Calculated properties

1. pristine RuAl(110), C atom (in C2H5; bonded to 3 H and C, and to Ru of the surface) of reacted ZnEt2 (split into C2H5Zn (on Ru) and C2H5 (on Ru)), adsorbed at a surface density of 1.00 × 10¹⁴ per cm²: r2SCAN+rVV10 (remark: other products may be lower) shortest bond length C-H 1.09 Å, longest bond length C-H 1.19 Å, bond length C-C 1.50 Å, bond length C-Ru (to the surface) 2.36 Å, height above the adsorbate-free surface's top heavy atom 2.5 Å